DFT results

PBE0-D3(BJ) on r²SCAN+rVV10 geometries predicts that the reaction Ga-O + H2S → Ga-SH + H-O of one molecule with one Ga-O bond in amorphous phase of Ga2O3 (for cleavage of one 1.79 Å bond chosen for its low transition- and final-state energies, with attack on Ga bound to 4 O and the leaving O bridging 2 Ga at 103°) (remark: not checked against measurements; a learned potential made the glass; the search is unsure in glasses with a metal) has an energy of the molecule beside the bond before it reacts (relative to the free gas and the empty glass) of -0.06 eV.